Formula; Space group; Case; Method; Remark; Result
α-B2O3; P3121; -; HSE06; -; theoretical E_g^dir 8.71 eV
RbAgCuTaTe4; Ama2, No. 40; temperature: 300; Boltzmann equation in the hybrid HSE06; -; average fractional linewidth Γ/ω at T = 300 K from the HSE06 phonon BTE 17.91 %
Bi9Sb4As3; R-3m; -; r2SCAN+rVV10; -; formation energy per atom 0.06 eV atom⁻¹
ZnGa2GeN4; Pmn21, No. 31; -; HSE06; -; "electron complexity factor (HSE06) 1; smallest principal electron effective mass (HSE06) 0.20 mₑ; maximum eigenvalue of the electron effective mass tensor at the HSE06 level 0.23 mₑ; smallest HSE06-calculated vertical energy difference between the electron band and the next band near the CB edge 2.46 eV; assured Fermi surface complexity factor for electrons from HSE06 1; assured electron DOS mass m_de calculated with the HSE06 hybrid functional 0.21 mₑ"
HgSiF6 (mercuric fluorosilicate); Fm-3m, No. 225; -; HSE06; or more; "smallest HSE06-calculated vertical energy difference between the electron band and the next band near the CB edge 3 eV; minimum direct CB1–CB2 splitting near the CBM (HSE06, up to 5 eV) 5.00 eV"
In4Ga3N7; P31, No. 144; temperature: 600, bands: hse06, carriers: holes, doping: 19; strained cells' levels (r2SCAN, without spin-orbit coupling); -; hole deformation potential 1.6 eV
PdGeSe; P213; -; HSE06; -; theoretical band gap 0.15 eV
LiLaMg2; Fm-3m, No. 225; (311) surface; r²SCAN; -; E_vac − E_F 3.03 eV
In4As3P; Pmm2; -; r2SCAN+rVV10; -; ε(0) 14.9
Li2GeSe2; P21/m; (101) surface; r2SCAN+rVV10; -; surface energy σ 0.34 J/m²
Nb15Si4N21; P-6m2; -; r²SCAN; the magnetic order is undecided; "largest atom-resolved magnetic moment 0.12 μ_B; μ_0M 0.04 T; spin polarization ratio at the Fermi energy (absolute value) 19 %"
Nb (columbium); Im-3m, No. 229; -; isotropic Eliashberg theory in r2SCAN; -; r2SCAN superconducting transition temperature from isotropic Eliashberg theory including any spin-orbit correction 16.5 K
CaCo2; Fd-3m, No. 227; -; r²SCAN; -; cell volume per atom 15.6 Å³/atom
CaMgAg5; I-4m2, No. 119; -; r²SCAN; -; "ρ_calc 7.24 g/cm^3; signed distance to the hull of all other phases (positive above) 2 meV atom⁻¹; cohesion energy 2.79 eV atom⁻¹; Fermi-level density of states 0.31 per eV per atom"
ZnTiMoO6; R3; -; HSE06, of the electrons alone, at long wavelengths; -; "optical index n 2.124; optical birefringence 0.367"
Ba2CaZn2As2F4; I4/mmm; (105) surface; r²SCAN; -; ionization potential 3.33 eV